Computed values

With r2SCAN+rVV10, we obtain for WF6(ads) on a-SiO2, OH site density 4.1 /nm² (coverage 0.69 per nm², intact) (remark: this method missed its lab check; one small patch, and a learned potential made the glass; the surface is metastable, as it has a lower form; at best metastable, as a reacted form is lower in r2SCAN+rVV10) an adsorption energy (negative if bound) of -0.57 eV.